Calculated properties

Crystal	Case	Method	Remark	Switching barrier [meV per formula unit]	Energy of the reversed state relative to the start, with the dopants left in place [meV per formula unit]	Spontaneous polarization (half the charge switched along c) [μC/cm²]
vacancy-compensated La-doped Pca2₁ Hf0.5Zr0.5O2, La on 6.25% of cation sites and vacancies on 1.56% of O sites	biaxially strained (+1%) (001) film, single Hf15Zr15La2O63 SQS, coherent polarization reversal by exchange of the polar and nonpolar spacer layers	r2SCAN+rVV10	not checked against measurements	34.8	23.5	39.8